Calculated properties

Measurements on In3La (Pm-3m) find a formation enthalpy of -49.94 kcal/mol (AuCu3 type, 298 K, DTA). Calculations on In<sub>3</sub>La in Pm-3m, no. 221 with PBE+D3(BJ) (remark: doubtful: it includes the strain energy of another functional's geometry) yield an E<sub>f</sub> of -0.51 eV per atom.
Calculations on NbRu2Co in P4/mmm with MACE-MPA-0 (machine-learned potential) yield a compression modulus of 253 GPa.